Computed values

When HgTe$_2$Y$_3$(01$\bar{1}$2) surface (space group #164) (slab: large) is calculated with DFT (r2SCAN), the r²SCAN ΔE$_{ads}$(H) is -0.48 eV.

When GaPtTi(0001) surface (space group #194) is calculated with DFT (r2SCAN), the r²SCAN ΔE$_{ads}$(H) is -0.16 eV, the r²SCAN ΔE$_{ads}$(S) is -2.032 eV and the E$_{ads}$(H) − E$_{ads}$(S) (r2SCAN) is 1.87 eV.

When Ba$_2$Pd$_{17}$(10$\bar{1}$1) surface (space group #166) is calculated with DFT (r2SCAN), the r²SCAN ΔE$_{ads}$(H) is -0.70 eV, the r²SCAN ΔE$_{ads}$(O) is 0.68 eV and the E$_{ads}$(H) − E$_{ads}$(O) (r2SCAN) is -1.38 eV.

We ran DFT (r2SCAN) on Co$_3$Fe$_2$Ga(10$\bar{1}$2) surface (space group #164) and found that its r²SCAN ΔE$_{ads}$(H) is -0.73 eV, its r²SCAN ΔE$_{ads}$(N) is -0.66 eV and its E$_{ads}$(H) − E$_{ads}$(N) (r2SCAN) is -0.067 eV.

When Nb$_8$Ta(110) surface (space group #139) is calculated with DFT (r2SCAN), the r²SCAN ΔE$_{ads}$(H) is -1.00 eV, the r²SCAN ΔE$_{ads}$(Cl) is -2.67 eV and the E$_{ads}$(H) − E$_{ads}$(Cl) (r2SCAN) is 1.67 eV.

When CGaTa$_3$(130) surface (space group #63) is calculated with DFT (r2SCAN), the r²SCAN ΔE$_{ads}$(H) is -1.28 eV, the DFT-r2SCAN OH adsorption energy is -1.846 eV and the r²SCAN adsorption energy difference ΔE_H − ΔE_OH is 0.56 eV.

We ran DFT (r2SCAN) on the (100) surface of rock-salt HfC (space group Fm-3m) and found that its r²SCAN ΔE$_{ads}$(H) is -0.516 eV.

We ran DFT (r2SCAN) on the (301) surface of MnCu8 (space group I4/mmm) and found that its r²SCAN ΔE$_{ads}$(H) is -0.42 eV, its r²SCAN ΔE$_{ads}$(N) is 0.45 eV and its E$_{ads}$(H) − E$_{ads}$(N) (r2SCAN) is -0.871 eV.

When Au$_4$Sc$_5$Tl(11$\bar{2}$0) surface (space group #166) (slab: large) is calculated with DFT (r2SCAN), the r²SCAN ΔE$_{ads}$(H) is -0.764 eV, the DFT-r2SCAN CO adsorption energy is -1.63 eV and the r²SCAN adsorption energy difference ΔE_H − ΔE_CO is 0.87 eV.

When NiRh$_2$Ti(111) surface (space group #123) is calculated with DFT (r2SCAN), the r²SCAN ΔE$_{ads}$(H) is -0.939 eV.

When PTe$_5$Zr$_4$(100) surface (space group #12) is calculated with DFT (r2SCAN), the r²SCAN ΔE$_{ads}$(H) is 0.66 eV.

We ran DFT (r2SCAN) on Pd$_4$Si$_2$Sr (space group #136) (remark: −0.42 eV on another face) and found that its r²SCAN ΔE$_{ads}$(H) is -0.62 eV.

We ran DFT (r2SCAN) on the (110) surface of HfNiPb (space group F-43m) (slab: large) and found that its r²SCAN ΔE$_{ads}$(H) is -1.124 eV.

We ran DFT (r2SCAN) on HoN$_2$Ta (space group #62) and found that its r²SCAN ΔE$_{ads}$(H) is -1.20 eV.

When Co$_4$Ir$_3$(015) surface (space group #71) is calculated with DFT (r2SCAN), the r²SCAN ΔE$_{ads}$(H) is -0.624 eV.

We ran DFT (r2SCAN) on FeHfSi(101) surface (space group #62) and found that its r²SCAN ΔE$_{ads}$(H) is -1.204 eV.